Computed values

At the HISS level, H at an interstitial site in amorphous In-Ga-Zn oxide (In:Ga:Zn = 2:1:1 at. ratio) (sample #5 (171 atoms), Fermi level at the CBM, relative to ½H$_2$) (remark: a learned potential made the glass; not checked against measurements; includes a lasting rearrangement of the glass) shows a formation energy of a hydroxyl with two nearby trapped electrons at the most stable site in charge state -1 of -0.17 eV.
According to r2SCAN-D4//ωB97X-D3(BJ), the gas-phase dissociative electron attachment e⁻ + GeCl2(OiPr) → GeCl2⁻ + OiPr (remark: not checked against measurements) has a reaction threshold energy from thermochemistry at 0 K of 0.29 eV.
At the PBE0-D3(BJ)//ωB97X-D3(BJ) level, the gas-phase dissociative ionization e⁻ + GeH3(vinyl) → GeH3 + C2H3⁺ + 2 e⁻ (remark: not checked against measurements) shows a reaction threshold energy from thermochemistry at 0 K of 12.24 eV.
According to rev-vdW-DF2, the reaction Ti(Cp)* → Ti(cyclo[CCHCHCHCH])* + H* on Al-terminated γ-TiAl(110) has a C-H separation at the saddle point for the dissociating bond of 1.62 Å, an imaginary frequency of the transition state (magnitude, rigid slab) of 1093 cm^-1, a q$_{Bader}$(ads) at the TS of -0.64 e and a zero-point energy correction to the forward activation energy of -0.21 eV.
According to r2SCAN on HSE06 geometries, Mg on Al's site in α-Al2O3 (space group R-3c) (charge 0, spin 1/2, about C1 symmetry, nucleus: O with 3 Al at 1.87 to 2.05 Å and 1 Mg at 2.34 Å, with the most spin) (remark: in a test radical the isotropic part was over 25% off the all-electron value) has a ¹⁷O hyperfine coupling (A$_{xx}$ + A$_{yy}$ + A$_{zz}$)/3 of -76.6 MHz and a ¹⁷O dipolar hyperfine coupling T (A∥ = a$_{iso}$ + 2T) of -90.9 MHz.
At the r2SCAN level, the NiSi$_2$(111)/3C-SiC(111) coincidence interface (Si/Si termination) containing interstitial C (areal solute density 1/1.13 nm⁻², commensurate 9:13 surface cells, θ = 13.9°, ε(SiC) = 2.9%, 2.9%) (remark: this method missed its lab check; an idealized interface, with no sites tried inside the SiC; the conductor would break within itself first; includes a transfer of charge that parted faces wouldn't have) shows a Rice-Wang ΔW$_{sep}$ per solute, solute retained on the cleaved SiC surface (< 0 embrittling) of -0.62 eV and a change in ideal work of separation per unit area on solute segregation, solute remaining on the SiC surface of -0.09 J/m^2.
At the DD-r2SCAN level, a carbon interstitial defect in beta-gallium oxide (space group C2/m) (total spin moment of 1 μB in the +3 charge state and 0 μB in the +2 charge state, with a metastable structure in the +3 charge state) (remark: one charge is never the lowest (negative U); such values missed their lab check) shows a reorganisation energy λ for q = +3, starting at the q = +2 equilibrium geometry of 1.85 eV and a reorganisation energy λ for q = +2, starting at the q = +3 equilibrium geometry of 2.56 eV.
According to PBE0-D3(BJ), the gas-phase reaction Hf(tBu)Cl3 → HfHCl3 + Me2C=CH2 has an absolute value of the TS imaginary frequency of 339 cm^-1, an interatomic distance between carbon and hydrogen in the transition state, for the bond that breaks of 1.745 Å, an interatomic distance between hafnium and carbon in the transition state, for the bond that breaks of 2.531 Å and a length of the incipient Hf-H bond at the first-order saddle point of 1.841 Å.
At the optB88-vdW//rev-vdW-DF2 level, adsorbed CoH(PF$_3$)$_3$ on Co(0001) (remark: the same calculation in rev-vdW-DF2 missed its lab check; some starts fell apart, so it may be short-lived) shows a formation energy referenced to solid Co and gas-phase HF, PH$_3$ and H$_2$ of -8.05 eV.
At the LAK on r2SCAN geometries level, an O atom (bonded to 3 In at 2.10 to 2.15 Å) in a-In–Ga–Zn–O with cation ratio In:Ga:Zn = 3:2:1 (pristine, quenched model 2) (remark: such values missed their lab check; a learned potential made the glass) shows a C_Q (e²qQ/h) of ¹⁷O of 4.16 MHz.
According to RPBE on rescaled r2SCAN geometries, a freestanding 0.68 nm thick membrane with (110) surface orientation, made of MoSi$_2$ (molybdenum disilicide) (space group I4/mmm) (slab of 3 atomic layers, ordered H adlayer (5.6 atoms/nm²) on the top surface) (remark: this method missed its lab check on elements' work functions) has a work function Φ averaged over both faces of 4.62 eV.
At the r2SCAN+rVV10 level, magnesium- and silicon-codoped wurtzite AlN, with 16.7% and 16.7% of cation sites occupied, respectively (film orientation (0001), +1% biaxial strain, Al$_{32}$Mg$_8$Si$_8$N$_{48}$ simulation cell, one quasi-random structure) (remark: this method missed its lab check) shows a basal-plane high-frequency permittivity ε$_∞$,11, 3 ∥ c of 4.26 and an ε$_∞$ parallel to c of 4.43.
According to PBEsol, C-doped m-ZrO$_2$ (P21/c), 3.12 cat% C (relaxed lattice parameters and positions (zero stress), one Zr$_{31}$CO$_{64}$ SQS, no configurational averaging) (remark: not checked against measurements) has a smallest of the three pseudocubic lattice parameters of 5.148 Å, a median of the three pseudocubic lattice parameters of 5.189 Å and a longest pseudocubic axis of 5.314 Å.
At the HSE06 on r2SCAN+rVV10 geometries level, monoclinic (P21/c) Hf0.5Zr0.5O2 with Si on 6.25% of the cation sites (clamped to the polar phase's (001) plane at +1% biaxial strain, in its own lowest orientation, one quasi-random Hf15Zr15Si2O64 cell) (remark: not checked against measurements) shows a theoretical energy gap (counting any defect levels) of 5.65 eV.
According to transition-state theory on optB88-vdW//r2SCAN+rVV10, the reaction HfCl4 → HfCl3* + Cl* at a full inhibitor layer of ethanethiol (bound by EtSH → C2H5S* + ½ H2; 6.1 per nm²) on bare W(110) (1.48 nm² cell, gas at 10 Pa) (remark: not checked against measurements; a product has no bond to the surface, and might desorb; an unconfirmed saddle; other bonds change too; the inhibitors move aside, over an unknown barrier; with estimated vibrations) has a decadic logarithm of the reverse reaction rate constant, k in s⁻¹, at 250 °C of 9.5.
According to ωB97X-D3(BJ), gaseous MoEtCl3 (name: trichloro(ethyl)molybdenum) has an energy of zero-point vibrations of 1.863 eV.
At the r2SCAN+rVV10 on rescaled rev-vdW-DF2 geometries level, the P_Co defect 0.7 Å beneath the Si-terminated (111) surface of CoSi$_2$ (remark: the same calculation in rev-vdW-DF2 missed its lab check on pure metals; the thin clean slab is slightly more stable with its upper planes slid) shows a substitution energy ΔE$_{sub}$ (P source: PH$_3$ gas minus 3/2 H$_2$, Co sink: bulk ferromagnetic Co) of 0.44 eV and a segregation energy ΔE$_{seg}$ referenced to a like site 3.8 Å beneath the surface (negative values favour this site) of -0.76 eV.
At the one-shot HSE06 on r2SCAN+rVV10 orbitals and geometries level, a free-standing (112) film of 8 cation layers cut from tetragonal (P42/nmc) ZrO2 (indexed on a 3.6 × 3.6 × 5.2 Å cell, at -3% biaxial strain, bare) (remark: not checked against measurements) shows an energy of the equally strained parent crystal relative to the unstrained bulk monoclinic (P21/c) phase of 150.8 meV per cation.
According to PBEsol + transition-state theory with r2SCAN vibrations, Al8Mo3 (space group C2/m) (0.2 at.% excess Al, cell with β = 101°) (remark: the same calculation in r2SCAN missed its lab check on diffusion in compounds; a lower path may exist) has a -d ln D/d(1/k$_{BT}$) at 300 °C, D being the net-transport (not tracer) diffusivity of Al along a of 3.65 eV, a log10 D_Al (cm²/s) at 100 °C, ∥ a, net transport, not tracer of -48.9, a log10 D_Al (cm²/s) at 300 °C, ∥ a, net transport, not tracer of -31.7 and a log10 D_Al (cm²/s) at 400 °C, ∥ a, net transport, not tracer of -26.9.
At the ωB97M-V//ωB97X-D3(BJ) level, the gas-phase dissociation OsMe2⁻ → OsMe⁻ + CH3 (remark: not checked against measurements; a ground state's spin is unsure) shows a ΔE$_{diss}$(0 K) of 2.90 eV.
According to DD-r2SCAN, a sulfur substitutional next to a carbon interstitial defect in Si (silicon) (μ$_{tot}$(q = +1) = 1 μB, μ$_{tot}$(q = 0) = 0 μB) (remark: the same atoms are lower as another defect; such values missed their lab check) has a reorganisation energy λ for q = +1, starting at the q = 0 equilibrium geometry of 0.10 eV, an electron–phonon coupling strength (Huang–Rhys factor) in charge state +1, from the geometry of charge state 0 of 3.3, an energy of the effective phonon mode at charge +1, 1D configuration coordinate for the +1/0 transition of 31 meV, a reorganisation energy λ for q = 0, starting at the q = +1 equilibrium geometry of 0.11 eV, an electron–phonon coupling strength (Huang–Rhys factor) in charge state 0, from the geometry of charge state +1 of 3.4 and an energy of the effective phonon mode at charge 0, 1D configuration coordinate for the +1/0 transition of 33 meV.
According to ωB97M-V//ωB97X-D3(BJ), the dissociative attachment process e + Nb(O)H → H + NbO⁻ in the gas phase (remark: not checked against measurements) has a reaction threshold energy from thermochemistry at 0 K of 1.62 eV.
At the BEEF-vdW on rescaled rev-vdW-DF2 geometries level, the N_Ta defect 1.2 Å beneath the Si-terminated (10$\bar{1}$2) surface of TaSi$_2$ (optimized geometry has N off its nominal site) (remark: the same calculation in rev-vdW-DF2 missed its lab check on pure metals) shows a ΔE for host + NH$_3$(g) → host with N in place of one Ta + 3/2 H$_2$(g) + Ta(s) of 3.40 eV and a segregation energy ΔE$_{seg}$ referenced to a like site 4.2 Å beneath the surface (negative values favour this site) of -1.75 eV.
At the a mean-field microkinetic model on optB88-vdW//rev-vdW-DF2 (worse than guessing on published processes) level, Mo-on-Mo(110) thermal ALD (first pulse: MoH2(C5H4Et)2, second pulse: (CH$_3$)$_3$CNH$_2$) (doses: 10 Pa for 2 s then 100 Pa for 10 s, with 5 s purges) (remark: this model missed its lab check; the precursor already loosens a ligand as it lands; the model has no sink for the precursor's carbon, so any that stays limits growth; no growth of Mo, with solid MoC favoured; that may be false, as this functional puts deposition too far uphill) shows a net growth per cycle of molybdenum at a deposition temperature of 200 °C of 0.00 atoms/nm².
At the r2SCAN + a Boltzmann size-effect model level, half-Heusler NiZnSb ((110) single crystal, transport along [1$\bar{1}$0], fully diffuse surface scattering (p = 0)) (remark: not checked against measurements; its bulk resistivity comes from a calculation that missed its lab check) shows an electrical resistivity at T = 295 K for a square cross-section interconnect line with 5 nm width of 29.0 μΩ-cm, an electrical resistivity at T = 295 K for a square cross-section interconnect line with 10 nm width of 18.0 μΩ-cm and an electrical resistivity at T = 295 K for a square cross-section interconnect line with 20 nm width of 12.5 μΩ-cm.
According to r2SCAN+rVV10, zinc- and molybdenum-codoped wurtzite GaN, with 6.25% and 2.08% of cation sites occupied, respectively (cell relaxed to zero stress, single Ga$_{44}$Zn$_3$MoN$_{48}$ SQS, all units switched together via the layered hexagonal phase) has a cell volume per cation at the saddle point of 22.35 Å^3, an axial ratio c/a of the saddle-point configuration of 1.427 and a theoretical energy gap (at the transition state) of 1.25 eV.
At the r2SCAN-D4//ωB97X-D3(BJ) level, the gas-phase protolysis HfCl4 + H2O2 → Hf(OOH)Cl3 + HCl (remark: the same calculation in ωB97M-V missed its lab check on activation energies; the saddle lies below the separated products) shows an enthalpy of the singlet transition state relative to the separated reactants at 298 K of -19.0 kJ mol⁻¹.
At the r2SCAN+rVV10 level, RuO4 adsorbed on a full inhibitor layer of CF3COOH (bound by CF3COOH → C2O2F3* + ½ H2; 6.1 per nm²), less one molecule per cell, on bare Cu(111) (1.48 nm² cell) (remark: not checked against measurements; the inhibitors move aside, over an unknown barrier) shows an adsorption energy for molecular (undissociated) adsorption, negative if favorable of -3.52 eV.
At the ωB97M-V/SMD//B3LYP-D4 level, the combined attack of HF and H$_3$O⁺ in aqueous solution that cleaves the Si–N bond at a Si(NH$_2$)-NH vertex of the Si$_4$(NH)$_6$ cage (silicon nitride cluster model, H on the other vertices) (3 additional explicit water molecules, 1 M preassociated etchant, direct pathway without adduct formation) (remark: this method missed its lab check; the change with temperature is unreliable; ωB97M-V's Si-N barriers are far below those from measured etch rates) shows a maximum Gibbs energy rise from the reactants or any minimum to a later transition state at 80 °C of 14.2 kJ mol⁻¹ and a log₁₀(k$_{TST}$/s⁻¹) per bond (80 °C, [preassociated etchant] = 1 M) of 10.8.
At the r2SCAN level, an O atom (bonded to 2 In and 1 Zn; 3.02 Å from the defect) at an O vacancy holding one H (charge -1; as H on metal; the missing O was bonded to 2 In and 2 Zn; nearest metals In at 2.0 Å, Zn at 2.0 Å, In at 2.5 Å, Zn at 2.8 Å and Ga at 3.6 Å) in amorphous InGaZnO$_4$ (remark: such values missed their lab check; a learned potential made the glass; it may ionize in a larger cell; metals trap two of the electrons, and in HSE06 such forms are almost never as stable as charge +1) shows a C_Q (e²qQ/h) of ¹⁷O of 3.93 MHz and an electric-field-gradient (EFG) asymmetry η of 0.45.
According to ωB97M-V without VV10//ωB97X-D3(BJ), gaseous TiF2(OH) (name: difluoro(hydroxo)titanium) (remark: not checked against measurements) has a mean electronic polarisability at zero frequency of 5.50 Å^3.
At the transition-state theory on CCSD(T)//PBE0-D3(BJ) level, the gas-phase reaction SnCl4 + H2O → SnCl3(OH) + HCl (remark: not checked against measurements; the barrier from the reactants' complex may be much higher) shows a log10 of the pseudo-first-order rate coefficient (s⁻¹) at 200 °C under 100 Pa of the co-reactant of -4.2, a log10 of the pseudo-first-order rate coefficient (s⁻¹) at 300 °C under 100 Pa of the co-reactant of -2.9 and a log10 of the pseudo-first-order rate coefficient (s⁻¹) at 400 °C under 100 Pa of the co-reactant of -1.9.